First-principles data

Pca2₁ ZrO<sub>2</sub> with 3.12% Sr on cation sites, compensated by vacancies on 1.56% of O sites, uniform switching through the tetragonal structure, (001) film, ε<sub>biax</sub> = +2%, one quasirandom Zr<sub>31</sub>SrO<sub>63</sub> cell / LDA (remark: not checked against measurements; the tetragonal structure is no minimum here, so the path may pass by others) / E<sub>reversed</sub> − E<sub>initial</sub> (dopants fixed in place): 17.9 meV per formula unit / switched charge density along c divided by two (P<sub>s</sub>): 45.2 μC cm⁻²
polar o-Hf<sub>0.5</sub>Zr<sub>0.5</sub>O<sub>2</sub> co-doped on the cation sublattice with Lu (12.5%) and Nb (12.5%), zero external stress, one special quasi-random Hf<sub>12</sub>Zr<sub>12</sub>Lu<sub>4</sub>Nb<sub>4</sub>O<sub>64</sub> cell, domain-wall-free switching with interchange of the spacer and polar layers / r²SCAN+rVV10 (remark: not checked against measurements) / E<sub>reversed</sub> − E<sub>initial</sub> (dopants fixed in place): -5.0 meV per formula unit / switched charge density along c divided by two (P<sub>s</sub>): 53.8 μC cm⁻²
polar orthorhombic (Pca21) ZrO2 with Si on 3.12% of the cation sites, stress-free, one quasi-random Zr31SiO64 cell, uniform polarization reversal through the tetragonal structure / r²SCAN+rVV10 (remark: not checked against measurements) / E<sub>reversed</sub> − E<sub>initial</sub> (dopants fixed in place): 0.2 meV per formula unit / switched charge density along c divided by two (P<sub>s</sub>): 47.5 μC cm⁻²
polar orthorhombic (Pca21) HfO2 with Zr on 75% of the cation sites, with the dopants filling adjacent cation planes in turn, normal to the polar phase's c axis, stress-free, Zr24Hf8O64 cell, uniform polarization reversal with the polar and spacer layers swapping roles / r²SCAN+rVV10 (remark: not checked against measurements) / E<sub>reversed</sub> − E<sub>initial</sub> (dopants fixed in place): 0.0 meV per formula unit / switched charge density along c divided by two (P<sub>s</sub>): 53.7 μC cm⁻²